Computed values

Within transition-state theory on ωB97M-V//r2SCAN+rVV10, the reaction [C2H3O2]* + Hf(OtBu)4 → OtBu* + [C2H3O2]Hf(OtBu)3 (Hf(OtBu)4 = tetrakis(tert-butoxo)hafnium) at a full inhibitor layer of acetic acid (bound by AcOH + OH* → C2H3O2* + H2O; 3.4 per nm²) on a-SiO2 slab with 4.1 surface OH per nm² (supercell area 1.45 nm², p_gas = 10 Pa) (remark: not checked against measurements; an unconfirmed saddle; one patch of a glass that a learned potential made; the slab has a lower form; with estimated vibrations) is found to have a log10 of the net turnover frequency in s⁻¹ at 150 °C, neglecting competing reactions of -2.5, a log10 of the net turnover frequency in s⁻¹ at 250 °C, neglecting competing reactions of -3.1 and a log10 of the net turnover frequency in s⁻¹ at 350 °C, neglecting competing reactions of -3.6.